Computed values

* ordered InAs0.75P0.25 (P-43m): GFN1-xTB (tight binding) volume per atom 27.7 Å³/atom
* NiAl2 (P-3m1), biaxial ε_∥ = +1.5%, (0001) plane: DFT (PBEsol) volume per atom 13.8 Å³/atom
* TiW3 (C2/m), [010] axis strained uniaxially by +2%: DFT (PBEsol) volume per atom 15.7 Å³/atom
* MoWS4 (P-6m2), -2% biaxial strain in the (0001) plane: DFT-LDA volume per atom 16.5 Å³/atom